First-principles data

r2SCAN+rVV10 predicts that interstitial Fe in wurtzite CdSe (P63mc) has a QTAIM charge of the Fe atom with the defect in the +2 charge state of 0.87 e and a QTAIM charge of the Fe atom with the defect in the +1 charge state of 0.59 e.